First-principles data

crystal & space group & method & result \\
\hline
RbCaSbBr6 & P312 & r2SCAN+rVV10 & mean Bader basin volume (Rb) 29.6 Å³; mean Bader basin volume (Ca) 13.8 Å³; mean Bader basin volume (Sb) 20.5 Å³; mean Bader basin volume (Br) 43.5 Å³ \\
C24H28O11S2 & #5 & r2SCAN+rVV10 & distance to the next valence band 0.03 eV \\